Computed values

We ran HSE06 on r²SCAN geometries on a Zn atom (bonded to 4 O; to 5 O without the defect; 2.20 Å from the defect) at an O vacancy (charge +2; the missing O was bonded to 1 In, 1 Ga and 2 Zn; nearest metals Zn at 2.2 Å, Zn at 2.4 Å, In at 2.4 Å, Ga at 3.0 Å and In at 3.6 Å) in a-InGaZnO$_{4}$ (remark: such values missed their lab check; a learned potential made the glass; includes a lasting rearrangement of the glass) and found that its zinc-67 quadrupolar coupling C_Q is 27.9 MHz.